Simulation summary

[HSEsol+SOC] MoZn₃ (#123): theoretical band gap = 0.00 eV
[DFT (LDA)] tetradymite-type Bi₂Te₂Se (#166), uniaxially strained by -3% along [11̄00]: theoretical band gap = 0.25 eV; vs measured: Bi2Te2Se (R-3m): band gap 0.3 eV (n-type)
[SCAN+rVV10] BaCaSe₂ (#194): theoretical band gap = 2.10 eV
[hybrid DFT (HSE06)] Pd3In (Pm-3m), +1.6% uniaxial strain along [110], other dimensions held: theoretical band gap = 0.00 eV
[DFT (PBEsol)] PdAuAgSn (#119): theoretical band gap = 0.00 eV
[DFT (PBEsol)] MgTiPtCu (F-43m): theoretical band gap = 0.00 eV
[rVV10] antimony(III) oxide (#14), biaxial ε∥ = -3.6%, (010) plane: theoretical band gap = 2.23 eV; vs measured: unstrained Sb2O3 (senarmontite, Fd-3m): band gap 4.2 eV
[MVS] In3AlPAs3 (R3m), +3% uniaxial strain along [1-100], other dimensions held: theoretical band gap = 1.51 eV
[hybrid DFT (HSE06)] TiOsTl₂ (#216): theoretical band gap = 0.00 eV
[r²SCANh] LuAgSSe (#166): theoretical band gap = 2.37 eV
[DFT (LDA)] Ti₆Al₂C (#123): theoretical band gap = 0.00 eV
[GW (G0W0@HSE06)] InB₄PSb₃As (#1): theoretical band gap = 1.36 eV
[DD-r²SCANH] LiF₃ (#166): theoretical band gap = 7.16 eV
[DFT (PBEsol)] MgZnTe2 (P-31m): theoretical band gap = 0.00 eV
[optB88-vdW] GeSn9 (R3m), +3% biaxial strain in the (0001) plane: theoretical band gap = 0.00 eV
[hybrid DFT (HSE06)] KLiS (#129): theoretical band gap = 4.16 eV
[DFT (PBEsol)] In₂GaAsBi₂ (#119): theoretical band gap = 0.00 eV
[hybrid DFT (HSE06)] B19 TiPt, biaxial ε∥ = -2%, (001) plane: theoretical band gap = 0.00 eV
[HSE06+D3(BJ)] Sc₂ZrN₂ (#166): theoretical band gap = 0.00 eV
[HSE12s] YCr₂GeSi (#107) (remark: not the ground state): theoretical band gap = 0.00 eV
[hybrid DFT (HSE06)] Ti₄PN₂S (#187): theoretical band gap = 0.00 eV
[DD-RSH-CAM] ZnAsP (#5): theoretical band gap = 1.28 eV
[HSEsol] lithium thioindate (#156): theoretical band gap = 3.20 eV; vs measured: LiInS2 (Pna21): band gap 3.56 eV (298 K)
[rev-vdW-DF2] Mo₃S₃Se₂Te (#8), biaxial ε∥ = -0.75%, (001) plane: theoretical band gap = 0.84 eV